Computed values

crystal & symmetry & system & theory & result \\
\hline
tetragonal AgHf3Ru2 & P4/mmm, no. 123 & - & r²SCAN & field gradient Vzz (Ru) -0.66 ×10²¹ V/m²; field gradient's asymmetry (Ru) 0.00; quadrupole coupling size (Ru) 7.30 MHz; highest NQR line (Ru) 2.19 MHz; field gradient Vzz (Ag) 3.33 ×10²¹ V/m²; field gradient's asymmetry (Ag) 0.00 \\
monoclinic Cl2H8MnN4 & C2/m, no. 12 & - & r2SCAN+rVV10 & electron density of states mass 3.6 m_e; effective density of conduction states at 300 K 1.7e+20 per cm³; distance to the next conduction band of its spin 0.01 eV; hole mass 27 m_e; hole density of states mass 17 m_e; effective density of valence states at 300 K 1.8e+21 per cm³ \\
tetragonal Ag6BaZn2 & P4/mmm, no. 123 & - & r²SCAN & colour CIELAB (L*) 92; colour CIELAB (a*) -1; colour CIELAB (b*) 3; colour CIELAB (C*) 3 \\
Cu2CdO4 & I41/amd & - & r²SCAN & field gradient Vzz (O) -9.02 ×10²¹ V/m²; field gradient's asymmetry (O) 0.03; quadrupole coupling size (O) 5.58 MHz; highest NQR line (O) 1.67 MHz \\
hexagonal Rh3Si2Sr & P6/mmm, no. 191 & - & r²SCAN & absorption of a small sphere in water (400 to 700 nm) 23 μm²/μm³; absorption of a small sphere in water (700 to 1350 nm) 4.1 μm²/μm³ \\
tetragonal Be2Si2Yb & P4/nmm, no. 129 & - & r²SCAN & states at the Fermi level per eV per atom of its element (Yb 5d) 0.12; states at the Fermi level per eV per atom of its element (Yb 4f) 0.41; states at the Fermi level per eV per atom of its element (Si 3p) 0.14 \\
C2H3N3O4SZn & P-1 & - & r2SCAN+rVV10 & elastic constant (C44) 14.4 GPa; elastic constant (C55) 19.5 GPa; elastic constant (C66) 24.0 GPa; elastic constant (C14) 4.4 GPa; elastic constant (C15) 3.6 GPa; elastic constant (C16) 12.1 GPa \\
orthorhombic CdCsNpS3 & Cmcm, no. 63 & - & r2SCAN+rVV10 shifted to the HSE06 gap & refractive index at long wavelengths 2.20; electronic permittivity 4.86; refractive index at 589 nm 2.34; birefringence at long wavelengths 0.175; birefringence at 589 nm 0.256; onset of direct absorption at 1 per μm 2.67 eV \\
trigonal BaF6Hg2 & P-31m, no. 162 & - & r²SCAN & formation energy -2.40 eV per atom \\
monoclinic BaO12Ti6 & C2/m, no. 12 & - & r2SCAN+U & other spins edge below the valence band top 2.88 eV; other spins edge above the conduction band bottom 0.18 eV \\
Sr2CaTeO6 & Fm-3m & - & r²SCAN & mean Bader basin volume (Sr) 17.7 Å³; mean Bader basin volume (Ca) 10.3 Å³; mean Bader basin volume (Te) 8.0 Å³; mean Bader basin volume (O) 14.5 Å³ \\
triclinic C20H20Br4O8 & P-1, no. 2 & - & r2SCAN with spin–orbit coupling & valence spin splitting 0.00 meV; valence spin splitting coefficient α 0.00 eV Å; conduction spin splitting 0.00 meV; conduction spin splitting coefficient α 0.00 eV Å \\
triclinic ordered Ga0.6Al0.4 & P-1, no. 2 & - & r²SCAN & elastic constant (C45) 0.7 GPa; elastic constant (C46) 0.4 GPa; elastic constant (C56) 0.4 GPa \\
tetragonal As2BaRuTa & I-4m2, no. 119 & Ru-99 Mossbauer data & r²SCAN & isomer shift against Ru metal (Ru) -0.49 mm/s; quadrupole coupling (Ru) 0.74 mm/s; field gradient Vzz (Ru) 9.52 ×10²¹ V/m²; field gradient's asymmetry (Ru) 0.00 \\
orthorhombic Cl3Cs2FH2 & Fmm2, no. 42 & - & r2SCAN+rVV10 & volume 27.0 Å³ per atom \\
monoclinic FeNbO4 & C2/m, no. 12 & - & r2SCAN+U & electron mass (along b) 2.8 m_e; electron mass (at 25° from the normal to the ab plane) 3.3 m_e; electron mass (at 25° from a) 9.6 m_e \\